Q: What does r2SCAN meta-GGA give for La2Ni3GaSi4 in P-4m2, No. 115?
A: The field gradient Vzz (La) is 6.30 ×10²¹ V/m², the field gradient's asymmetry (La) is 0.79, the quadrupole coupling size (La) is 31.4 MHz, the highest NQR line (La) is 6.28 MHz, the field gradient Vzz (Ga) is -4.94 ×10²¹ V/m² and the field gradient's asymmetry (Ga) is 0.00.

Q: What does r2SCAN meta-GGA give for Y2NiGe6 in Cmmm, No. 65?
A: The interband ε2 (0.5 eV) is 56, the interband ε2 (0.75 eV) is 32, the interband ε2 (1 eV) is 25, the interband ε2 (1.25 eV) is 28, the interband ε2 (1.5 eV) is 27 and the interband ε2 (2 eV) is 22.

Q: What does HSE06 hybrid DFT give for SrInF5 in C2/c, No. 15?
A: The theoretical band gap is 7.3 eV.

Q: What does r2SCAN meta-GGA give for Zn6InGa8 in R-3, No. 148?
A: The absorption of a small sphere in water (400 to 700 nm) is 4.2 μm²/μm³ and the absorption of a small sphere in water (700 to 1350 nm) is 1.3 μm²/μm³.

Task: estimate the r²SCAN+rVV10 shifted to the HSE06 gap result for Li3PaSn2Te6 in C2/m.
Answer: refractive index at long wavelengths 3.38, electronic permittivity 11.4, refractive index at 589 nm 3.84, birefringence at long wavelengths 0.396, birefringence at 589 nm 0.663 and onset of direct absorption at 1 per μm 1.50 eV

Task: estimate the r2SCAN meta-GGA result for AgPdTe2 in Pmma, No. 51.
Answer: interband ε2 (0.5 eV) 73, interband ε2 (0.75 eV) 55, interband ε2 (1 eV) 44, interband ε2 (1.25 eV) 28, interband ε2 (1.5 eV) 20 and interband ε2 (2 eV) 12

Task: estimate the r2SCAN meta-GGA result for BaAl2Ge2 in I4/mmm, No. 139.
Answer: states at the Fermi level 0.24 per eV per atom

Task: estimate the r²SCAN+rVV10 result for LiTlSbBr6 in P312, No. 149.
Answer: volume 32 Å³/atom

Task: estimate the r2SCAN meta-GGA result for La8NiGa2 in C2/m, No. 12 (remark: metallic, and in good metals electrons carry most of the heat).
Answer: bulk over shear modulus 2.74, longitudinal sound speed 2.91 km/s, transverse sound speed 1.44 km/s, mean sound speed 1.62 km/s, Debye temperature 156 K and minimum lattice thermal conductivity 0.34 W/(m K)

Q: What does r2SCAN meta-GGA give for Y3Zn2Al4 in C2/m?
A: The mean Bader charge (Y) is 1.51 e, the mean Bader charge (Zn) is -1.46 e and the mean Bader charge (Al) is -0.40 e.

Task: estimate the r2SCAN meta-GGA result for LaMgRhGe2 in I-4m2, No. 119.
Answer: states at the Fermi level 0.35 per eV per atom

Q: What does r²SCAN+rVV10 give for C6H12CuN6O10 in P-1?
A: The hole mass (at 5° from c) is 13 m_e.

Q: What does r²SCAN+rVV10 shifted to the HSE06 gap give for Cs2AgAlCl6 in P-3m1, No. 164?
A: The onset of direct absorption at 1 per μm is 6.23 eV, the theoretical onset above band gap is 1.31 eV, the onset of direct absorption at 10 per μm is 6.71 eV, the direct absorption at 589 nm is 0.00 per μm and the efficiency of an ideal solar cell 0.5 μm thick by direct absorption is 0.0 %.

Q: What does r2SCAN meta-GGA give for Sc2TiGaC in P4/mmm, No. 123?
A: The nearest neighbours (Ti–C) is 2.10 Å, the nearest neighbours (Sc–C) is 2.22 Å and the nearest neighbours (Sc–Ga) is 3.06 Å.

Q: What does r²SCAN+rVV10 give for CuTcBr6 in C2/m, No. 12?
A: The volume is 27 Å³/atom.

Q: What does r2SCAN meta-GGA give for Ti3Nb2B6 in Cmmm, No. 65?
A: The plasma frequency is 4.13 eV, the rms Fermi velocity is 4.71 ×10⁵ m/s, the resistivity times mean free path is 14.6 ×10⁻¹⁶ Ω m², the lowest plasma frequency is 2.97 eV, the highest plasma frequency is 5.31 eV and the resistivity times mean free path along best axis is 8.87 ×10⁻¹⁶ Ω m².